Calculated properties

Crystal; Symmetry; System; Theory; Remark; Result
Nb₂WMoSi₈; Cmm2; neutral antisite W on the Si sublattice (WSi) (next to 1 Mo, 4 Nb and 5 Si), 36-atom supercell, referenced to the pure elements; optB88-vdW; doubtful: it includes the strain energy of another functional's geometry; defect formation energy 2.58 eV
vanadium dioxide (VO₂); C2/m; -; LDA+U; -; net moment 0.33 μB per atom